DFT results

Formula	Symmetry	Theory	Calculated energy band gap [eV]
MgO4SnZn	P4_122, tetragonal	DFT (r2SCAN)	2.90